First-principles data

r2SCAN predicts that the point defect Cu_{Mn} in YMnCrSi₂ (I4̄m2) (on 1 of 5 sublattice sites) has a cell length a of 4.001 Å, a lattice parameter c of 10.48 Å, an average distance from the dopant site to its 4 nearest neighbors of 2.416 Å and a per-atom volume change ΔV/V0 of -0.574 %.

HSE06 gives the neutral point defect v_{H} in HNiOF (R3m) (supercell of 28 atoms) a theoretical largest gap near EF of 2.715 eV, a theoretical HOMO-LUMO energy gap ΔEHL of 2.192 eV, a total spin magnetic moment of the cell of 15 μ_B and a maximum site-projected spin moment of 1.804 μ_B.

SG4 predicts that the point defect Zr_{Ti} in Nb₃TiC₂Ge₂ (P3m1) (on 1 of 4 sublattice sites) has a D(E) averaged from about 0.4 eV below to about 0.4 eV above EF of 0.463 states/eV per atom.

mBEEF gives the point defect Cu_{Ni} (site 3 of 4) in Fe₆PtPdNi₄ (P4mm) (dopant: Cu, 25%) a D(E) averaged from about 0.4 eV below to about 0.4 eV above EF of 0.641 states/eV per atom, a spin polarization near the Fermi level of -53.95 %, a total spin magnetic moment of the cell of 20.16 μ_B and a maximum site-projected spin moment of 3.000 μ_B.

PBEsol predicts that Hf₃Sn₅B₄N₄ (Cm) has an average distance d_avg from Hf to the 5 nearest atoms of 2.256 Å and an average distance d_avg from Sn to the 5 nearest atoms of 2.608 Å.

PBEsol gives Al₃As₂Sb(010) (Pmn2₁) (film thickness 12.4 Å) a surface energy of 0.64 J/m^2.

HSE06 predicts that Ca₂ScOsO₆(010) (P2₁/c) (film thickness 8.4 Å) (remark: not the ground state) has a theoretical energy band gap of 1.90 eV.

r2SCAN+rVV10 gives elpasolite K₂NaCrF₆(110) (film thickness 8.8 Å) a maximum site-projected spin moment of 2.539 μ_B.

HSEsol gives Fe₅Co₆Al (Immm) a D(E) averaged from about 0.4 eV below to about 0.4 eV above EF of 0.119 states/eV per atom, a spin polarization near the Fermi level of 91.53 % and a maximum site-projected spin moment of 3.244 μ_B.

r2SCAN gives the (010) surface of K2HgCl4 (C2/m) (4.2 Å film) an IP of 7.28 eV.

r2SCAN gives L12 Ni₃Al(311) (film thickness 5.3 Å) a theoretical energy band gap of 0.00 eV. Experimentally, bulk Ni3Al (Cu3Au type, Pm-3m) has a band gap of 0 eV (a metal, no gap).

HSE06+D3(BJ) predicts that a nanosheet of Sn₄GeSSe₉ (Cm) (2L) has a theoretical lowest direct bandgap of 1.107 eV.

HSE06 gives Pb₂SSe(110) (I4₁/amd) (film thickness 4.2 Å) a CBM depth below vacuum of 2.91 eV.

HSE06 predicts that NaBeP(100) (P4/nmm) (film thickness 9.4 Å) has a CBM depth below vacuum of 2.21 eV.

SevenNet-0 (machine-learned potential) predicts that the point defect Si_{Ga} (site 1 of 4) in Ga₄P₃As (Pm) (on 1 of 16 sublattice sites) has an energy of substitution of 0.26 eV.

LDA gives Mg substituting for Sn in SnGeSi10 (P3m1) (1 in 4) a theoretical HOMO-LUMO energy gap ΔEHL of 0.000 eV.

r2SCAN+rVV10 predicts that the point defect Cd_{Ca} in Ca₂Ga₂O₅ (Ima2) (on 1 of 8 sublattice sites) has an energy of substitution of 4.38 eV.

HSE12s gives the point defect Nb_{Zr} (next to 2 C and 4 N) in HfZrCN (P4mm) (on 1 of 12 sublattice sites) a D(E) averaged from about 0.4 eV below to about 0.4 eV above EF of 0.191 states/eV per atom.

PBEsol gives a neutral Kr interstitial in CsScHgF6 (P312) (27-atom cell, from the pure elements) a formation energy E_f of 0.83 eV.

SevenNet-l3i5 (machine-learned potential) gives Cs2K2CdAs2 (R-3m) a Voigt–Reuss–Hill shear modulus of 4.96 GPa, a Hill-averaged Young's modulus of 13.18 GPa, an elastic modulus C11 of 19.05 GPa, an elastic modulus C12 of 8.07 GPa, an elastic modulus C13 of 9.38 GPa and an elastic modulus C33 of 24.25 GPa.

SCAN+rVV10 gives Pd6InSb (P4/mmm) a D(E) averaged from about 0.4 eV below to about 0.4 eV above EF of 0.435 states/eV per atom.

PBEsol gives the point defect Au_{Cd} in CdHgTe₂ (I4̄2d) (on 1 of 8 sublattice sites) (remark: doubtful) a total spin magnetic moment of the cell of 0.420 μ_B and a maximum site-projected spin moment of 0.056 μ_B.

Hartree-Fock gives a neutral Cl vacancy (site 2 of 2) in CaInCl3 (Cmcm) (30-atom cell) a total spin magnetic moment of the cell of 1 μ_B and a maximum site-projected spin moment of 0.112 μ_B.

HSE06 gives MgRhCoSi (F4̄3m) a theoretical energy band gap of 0.00 eV.

r2SCAN+SOC predicts that the neutral point defect v_{Y} in Y₃In₄ (R3̄) (supercell of 28 atoms) has a D(E) averaged from about 0.4 eV below to about 0.4 eV above EF of 0.570 states/eV per atom.

rSCAN predicts that Al₂Ga₂NPAs₂ (C2) (remark: doubtful: it includes the strain energy of another functional's geometry) has a mixing energy relative to Ga₄NPAs₂ and Al₄NPAs₂ in the I4̄2m structure of -2.117 meV per atom.

PBEsol gives YNi₄GaAl₂(112̄0) (R3̄m) (film thickness 10.0 Å) an E_vac − EF of 4.41 eV.

r2SCAN+rVV10 gives the point defect Pd_{Cr} (6-fold site) in C14 Laves phase TiCr₂ (on 1 of 24 sublattice sites) an energy of substitution of -0.34 eV.

PBEsol predicts that Ta₂WMn (P4/mmm) has an elastic modulus C13 of 171.3 GPa, an elastic modulus C33 of 426.6 GPa, an elastic modulus C44 of 83.40 GPa, a Poisson's ratio (Voigt–Reuss–Hill average) of 0.334, a vL (polycrystal) of 4.874 km s⁻¹ and a polycrystalline transverse sound velocity of 2.431 km s⁻¹.

optB88-vdW predicts that the neutral point defect Cu_{Pt} in PtCu₅ (Cm) (supercell of 36 atoms) has a D(E) averaged from about 0.4 eV below to about 0.4 eV above EF of 0.344 states/eV per atom.

HSE06 predicts that Ba₃SiGe₂O₉ (R3̄m) has a mixing energy relative to BaSiO₃ and BaGeO₃ in the R3̄m structure of -25.04 meV per atom.

HSE06 predicts that SrZnSn₂(010) (P2₁/m) (film thickness 9.0 Å) (remark: doubtful: it includes the strain energy of another functional's geometry) has a surface energy of 0.56 J/m^2.